Computed values

According to r²SCAN+rVV10//rev-vdW-DF2, SiHF adsorbed on the (110) facet of Mo3Si with Si as the terminating layer (remark: the same calculation in rev-vdW-DF2 missed its lab check; some starts fell apart, so it may be short-lived) has a formation energy (against HF(g), SiH4(g) and H2(g)) of -2.14 eV. According to r²SCAN+rVV10//rev-vdW-DF2, cyclo[C(CC)CHCHCCHCH] adsorbed on Ru(10-11) (remark: the same calculation in rev-vdW-DF2 missed its lab check) has a formation energy (against CH4(g) and H2(g)) of 8.16 eV. According to DFT-HSE06, hydrogen interstitial near the heterointerface of an amorphous HfO2 film on amorphous Al2O3 (z = 0.8 Å into a-Al2O3 (z = 0 at interface 2), nearest bonded atoms 1 O at q = +1 and 2 Hf at q = -1, εF = ε_VBM of a-HfO2, μ set by molecular H2) (remark: one site in one model; the H stays a proton, with its electrons on the stack's own atoms; a charge may be bound only by the small cell; not checked against measurements) has a formation energy (charge 0) of 1.99 eV. At the optB88-vdW//rev-vdW-DF2 level, MoONCl3 adsorbed on Mo/N-terminated β-Mo2N(001) (remark: the same calculation in rev-vdW-DF2 missed its lab check; some starts fell apart, so it may be short-lived) shows a formation energy (against Mo(s), HCl(g), NH3(g), H2O(g) and H2(g)) of -5.56 eV. At the rev-vdW-DF2 level, CHOH adsorbed on Ni(111) (remark: this method missed its lab check) shows a formation energy (against CH4(g), H2O(g) and H2(g)) of 1.41 eV. According to r²SCAN+rVV10//rev-vdW-DF2, CH3C adsorbed on the (110) facet of Al3Ti with Al as the terminating layer (remark: the same calculation in rev-vdW-DF2 missed its lab check) has a formation energy (against CH4(g) and H2(g)) of 2.18 eV. According to DFT-r2SCAN, F_O in amorphous In-Ga-Zn-O (In:Ga:Zn = 3:1:2) (in place of an O atom that had three In neighbors at 2.03, 2.05 and 2.08 Å, Fermi level at the bottom of the conduction band, with 1/2 F2 and 1/2 O2 as references) (remark: a learned potential made the glass; not checked against measurements; one site in one model) has a formation energy (charge +1) of -1.11 eV. According to HISS, missing N atom near the interface of a Si4O5N2 film on Si(001) (0.4 Å into the amorphous Si4O5N2 from interface 1, site bonded to 3 Si, EF at the VBM of Si, vs. N2 molecules) (remark: one site in one model; not checked against measurements) has a formation energy (charge 0) of 4.34 eV and a formation energy (charge -1) of 5.81 eV. According to RPBE//rev-vdW-DF2, atomic Cu adsorbed on Al-terminated θ-CuAl2(001) precovered with 3.4 CH3CH(CH2)CH3 per nm² (lateral cell area: 1.46 nm²) (remark: the same calculation in rev-vdW-DF2 missed its lab check on clean surfaces; the surface itself rearranges) has a formation energy (against Cu(s)) of -0.41 eV and a change in adsorption energy from the clean surface (positive if weaker) of -0.73 eV. At the HSE06 (relaxed in HSE06) level, interstitial fluorine in amorphous gallium zinc oxide (Ga:Zn = 2:1) (fluoride bridging three Zn atoms when the charge is -1, Zn–F bonds 1.97 Å, 2.03 Å and 2.48 Å long, EF at the conduction band bottom, F chemical potential taken from ½F2) (remark: a learned potential made the glass; not checked against measurements; one site in one model) shows a formation energy (charge -1) of -3.67 eV. According to optB88-vdW//rev-vdW-DF2, CHC on the Co/Si-terminated CoSi(100) surface at an initial Si adatom coverage of 12.8 nm⁻² (lateral cell area: 1.17 nm²) (remark: the same calculation in rev-vdW-DF2 missed its lab check on clean surfaces) has a formation energy (against CH4(g) and H2(g)) of 3.27 eV and a change in adsorption energy from the clean surface (positive if weaker) of 0.05 eV. At the r²SCAN+rVV10//rev-vdW-DF2 level, SiH3SiHSiH3 adsorbed on the (10-12) facet of TaSi2 with Si as the terminating layer (remark: the same calculation in rev-vdW-DF2 missed its lab check; an adsorbate has partly split; some starts fell apart, so it may be short-lived) shows a formation energy (against SiH4(g) and H2(g)) of -1.47 eV. According to optB88-vdW//rev-vdW-DF2, MoH2 adsorbed on Si-terminated tetragonal MoSi2(112) (remark: the same calculation in rev-vdW-DF2 missed its lab check) has a formation energy (against Mo(s) and H2(g)) of -0.11 eV. According to PBEsol on r²SCAN geometries, a neutral titanium monovacancy (V(Ti)) in TiB2 (#191) (chemical-potential range limited by precipitation of the pure elements or by vacancies forming spontaneously, without other compounds as competing phases) (remark: not checked against measurements; may not be converged with the cell's size) has a formation energy (Ti-rich) of 5.60 eV and a formation energy (B-rich) of 2.21 eV. According to RPBE//rev-vdW-DF2, MoCp adsorbed on Mo(321) (remark: the same calculation in rev-vdW-DF2 missed its lab check) has a formation energy (against Mo(s), CH4(g) and H2(g)) of 5.81 eV. According to optB88-vdW//rev-vdW-DF2, CoCp adsorbed on Co/Si-terminated CoSi2(110) (remark: the same calculation in rev-vdW-DF2 missed its lab check) has a formation energy (against Co(s), CH4(g) and H2(g)) of 4.37 eV. At the HSE06 (relaxed in HSE06) level, a self-trapped hole center in the peroxide configuration (q = +2) in amorphous In-Ga-Zn oxide (3:2:1 cation ratio) (in the few-Å vicinity of a VBM O atom, initially threefold coordinated (Zn 1.89 Å, Zn 1.95 Å, In 2.00 Å), electron chemical potential at the CBM, w.r.t. the pristine film) (remark: a learned potential made the glass; not checked against measurements, and a related check on crystals missed; one site in one model) shows a formation energy (charge +2) of 3.38 eV. According to HISS, interstitial oxygen in amorphous gallium zinc oxide (Ga:Zn = 5:1) (at a site where it rests at charge 0 as a peroxide ion, with O bonded to Ga at 1.90 Å, and O bonded to Ga at 1.92 Å, Ga at 2.01 Å, Fermi level at the conduction band minimum, against ½O2) (remark: a learned potential made the glass; not checked against measurements, and a related check on crystals missed; one site in one model) has a formation energy (charge 0) of 1.24 eV and a formation energy (charge -2) of -2.80 eV. According to rev-vdW-DF2, CH adsorbed on Si-terminated C49-TiSi2(021) (axes a < c < b) (remark: this method missed its lab check) has a formation energy (against CH4(g) and H2(g)) of 0.67 eV. At the optB88-vdW//rev-vdW-DF2 level, Ta((CH3)3CN)(HN(CH3)2)(N(CH3)2)2(NH2) adsorbed on N-terminated ε-TaN(10-11) (remark: the same calculation in rev-vdW-DF2 missed its lab check) shows a formation energy (against Ta(s), CH4(g), NH3(g) and H2(g)) of 2.33 eV. According to DFT-HSE06, V_O near the a-Hf0.5Zr0.5O2/a-SiO2 interface (5.6 Å into a-Hf0.5Zr0.5O2 from interface 1, 3 Zr neighbors, EF = E_VBM(a-Hf0.5Zr0.5O2), O2 molecule reference) (remark: one site in one model; not checked against measurements) has a formation energy (charge +1) of 1.66 eV, a formation energy (charge 0) of 6.01 eV and a formation energy (charge -2) of 15.42 eV. According to DFT-r2SCAN, interstitial fluorine in amorphous indium gallium oxide (In:Ga = 1:2) (fluoride site at q = -1, bond lengths F–Ga 2.01 Å, F–In 2.21 and 2.30 Å, Fermi level at the CBM, relative to ½F2) (remark: a learned potential made the glass; not checked against measurements; one site in one model; includes a lasting rearrangement of the glass) has a formation energy (charge -1) of -3.50 eV. According to DFT-HSE06, an O vacancy near the interfaces of HfO2 over SiO2 on Si(001) (1.1 Å into the amorphous HfO2 from interface 2, the first interface of SiO2 with HfO2, at a site bonded to 3 Hf, Fermi level at the VBM of Si, against O2 molecules) (remark: one site in one model; not converged with the cell's size; a lower structure may be missing; not checked against measurements) has a formation energy (charge +2) of 4.73 eV. According to rev-vdW-DF2, Co(CH3C(O)CHC(CH2)O)(ads) on Co(0001) (remark: this method missed its lab check) has a formation energy (against Co(s), CH4(g), H2O(g) and H2(g)) of 5.09 eV. According to optB88-vdW//rev-vdW-DF2, adsorbed SiH3SiHSiH3 on the Si-terminated (011) facet of IrSi (axes chosen so that b < a < c) (remark: the same calculation in rev-vdW-DF2 missed its lab check; an adsorbate has partly split; some starts fell apart, so it may be short-lived) has a formation energy (against SiH4(g) and H2(g)) of -1.96 eV. According to DFT-r2SCAN, N on O's site in amorphous In-Ga-Zn oxide (In:Ga:Zn = 1:3:2) (at an O site originally bonded to Ga at 1.79 Å, Zn at 1.94 Å, Zn at 2.10 Å, In at 2.41 Å, Fermi level at the conduction band minimum, against ½N2 and ½O2) (remark: a learned potential made the glass; not checked against measurements, and a related check on crystals missed; one site in one model; includes a lasting rearrangement of the glass) has a formation energy (charge +1) of 5.48 eV. According to rev-vdW-DF2, AlCl4/Al3Sc(111) with mixed Al/Sc termination (remark: this method missed its lab check; some starts fell apart, so it may be short-lived) has a formation energy (against Al(s), HCl(g) and H2(g)) of -5.92 eV. According to DFT-r2SCAN, a peroxide O-O bond arising from self-trapping of holes (net charge +2) in the amorphous InGaZnO4 network (on atoms up to a few Å from a valence-band-edge O atom initially bound to Ga at 1.79 Å and to Zn at 1.90 and 2.05 Å, Fermi energy at the conduction band edge, with respect to the perfect film) (remark: a learned potential made the glass; not checked against measurements, and a related check on crystals missed; one site in one model; the holes would rather be in the valence band) has a formation energy (charge +2) of 2.89 eV. At the RPBE//rev-vdW-DF2 level, W(CH3)3/t-WSi2(112) (Si-terminated) (remark: the same calculation in rev-vdW-DF2 missed its lab check; some starts fell apart, so it may be short-lived) shows a formation energy (against W(s), CH4(g) and H2(g)) of 3.63 eV. At the r²SCAN+rVV10//rev-vdW-DF2 level, Ru(PF3)3 adsorbed at the Ru/Si-terminated (110) face of CsCl-type RuSi (remark: the same calculation in rev-vdW-DF2 missed its lab check) shows a formation energy (against Ru(s), HF(g), PH3(g) and H2(g)) of -8.60 eV. At the HISS level, interstitial oxygen in amorphous indium zinc oxide (In:Zn = 1:2) (at a site where it rests at charge 0 as a peroxide ion, with O bonded to Zn at 1.94 Å, In at 2.29 Å, In at 2.55 Å, and O bonded to Zn at 1.99 Å, In at 2.18 Å, Fermi level at the conduction band minimum, against ½O2) (remark: a learned potential made the glass; not checked against measurements, and a related check on crystals missed; one site in one model) shows a formation energy (charge 0) of 1.04 eV and a formation energy (charge -2) of -2.23 eV. At the RPBE//rev-vdW-DF2 level, TiBr2 adsorbed on N/Ti-terminated TiN(100) (remark: the same calculation in rev-vdW-DF2 missed its lab check) shows a formation energy (against Ti(s), HBr(g) and H2(g)) of -2.86 eV.